Calculated properties

trigonal Ba3SrOs2O9 (P-3m1, #164); r²SCAN; Neel temperature: 400 K; mean field temperature: 763 K; Curie Weiss temperature: -913 K; magnon bandwidth: 152 meV; fastest magnon speed: 56 km/s; slowest magnon speed: 44 km/s
tetragonal FeGa2Se4 (P-42m, #111); r²SCAN; Neel temperature: 51 K; mean field temperature: 70 K; Curie Weiss temperature: -115 K; magnon bandwidth: 11 meV; fastest magnon speed: 7.8 km/s; slowest magnon speed: 5.2 km/s